Compound & Space group & Functional & Remark & Formation energy referenced to the Immm phases of Co2Ni3Si10 and Co2Pd3Si10 [meV/atom] \\
\hline
Co2NiPd2Si10 & Immm & vdW-DF-cx & doubtful: it includes the strain energy of another functional's geometry & 5.591 \\